1. thermal ALD of Ni on Ni(111) from Ni(tmeda)Cl2, then O2, then NH3, doses: 10 Pa for 2 s then 100 Pa for 10 s then 100 Pa for 10 s, with 5 s purges, tmeda: tetramethylethylenediamine: a mean-field microkinetic model on rev-vdW-DF2 (worse than guessing on published processes) (remark: this model missed its lab check; may miss an oxide, with no Hubbard U; the model has no sink for the precursor's carbon, so any that stays limits growth; saturation is unsure, as dense layers rebuild the surface; no growth of Ni, with solid NiO favoured; that may be false, as this functional puts deposition too far uphill) net Ni GPC at 100 °C 0.00 atoms/nm²